With RPBE, we obtain for a lone Al adatom at a step of W(110) whose edge runs along a close-packed row (remark: the same calculation in r2SCAN+rVV10 missed its lab check on barriers) a hopping barrier on the upper terrace of 0.544 eV, a hopping barrier along the step's foot of 0.486 eV, a barrier for descending the step by a hop, from its upper edge of 0.840 eV and a Ehrlich-Schwoebel barrier by a hop (descent saddle less terrace saddle) of 0.438 eV. Calculations on an adsorbed Mg monomer at a type-B step (triangular microfacet) on Cu(111) with PBEsol (remark: the same calculation in r2SCAN+rVV10 missed its lab check on barriers) yield a hopping barrier on the upper terrace of 0.023 eV, a hopping barrier along the step's foot of 0.177 eV, a barrier for descending the step by a hop, from its upper edge of 0.438 eV, a Ehrlich-Schwoebel barrier by a hop (descent saddle less terrace saddle) of 0.435 eV, a barrier for descending the step by exchange, from its upper edge of 0.310 eV and a Ehrlich-Schwoebel barrier by exchange (descent saddle less terrace saddle) of 0.308 eV. Calculations on an isolated Cr adatom at the A-type step (square microfacet) of Pt(111) with r2SCAN+rVV10 (remark: this method missed its lab check on barriers; the slab's magnetism may be an artefact) yield a hopping barrier on the upper terrace of 0.146 eV, a hopping barrier along the step's foot of 0.579 eV, a barrier for descending the step by a hop, from its upper edge of 0.435 eV, a Ehrlich-Schwoebel barrier by a hop (descent saddle less terrace saddle) of 0.341 eV, a barrier for descending the step by exchange, from its upper edge of 0.364 eV and a Ehrlich-Schwoebel barrier by exchange (descent saddle less terrace saddle) of 0.270 eV. Calculations on a single Al adatom at a close-packed step of Nb(110) with PBEsol (remark: the same calculation in r2SCAN+rVV10 missed its lab check on barriers) yield a hopping barrier on the upper terrace of 0.262 eV, a hopping barrier along the step's foot of 0.401 eV, a barrier for descending the step by a hop, from its upper edge of 0.918 eV, a Ehrlich-Schwoebel barrier by a hop (descent saddle less terrace saddle) of 0.597 eV, a barrier for descending the step by exchange, from its upper edge of 0.449 eV and a Ehrlich-Schwoebel barrier by exchange (descent saddle less terrace saddle) of 0.128 eV.